DFT results

crystal  system  theory  remark  core-level Ru 3d5/2 binding-energy shift (relative to the substrate's own line) [eV]
bare RuAl(110)  surface Ru atom (bonded to H, 6 Al and 4 Ru; 0.1 Å above the adsorbate-free surface's top heavy atom) beside intact adsorbed SiMe4, coverage 1.00 per nm²  PBEsol ΔSCF on r2SCAN+rVV10 geometries  its lab check passed, but had no case like this  -0.05